Simulation summary

| Compound | Space group | Case | Functional | Remark | Isotropic ²⁹Si hyperfine parameter A_iso [MHz] | A_dip(²⁹Si) (A∥ = A_iso + 2A_dip) [MHz] |
|---|---|---|---|---|---|---|
| Si-I | - | Zn_i center, charge +1, spin 1/2, about Td symmetry, nucleus: Si with 4 Si at 2.36 to 2.42 Å and 1 Zn at 2.47 Å, 2.47 Å from the atom with the most spin, mean of 4 alike | PBEsol on HSE06 geometries | probably depends on the cell's size; the isotropic part lacks core polarization | -48.5 | 0.25 |
| 4H-SiC | P6_3mc | P_C–Vac_C pair, 4H polytype, charge +2, spin 1/2, on the quasi-cubic site of C and the quasi-cubic site of C, about C1 symmetry, nucleus: Si with 3 C at 1.83 to 1.87 Å, with the most spin | DD-PBE0 on HSE06 geometries | the isotropic part lacks core polarization | -99.4 | -22.0 |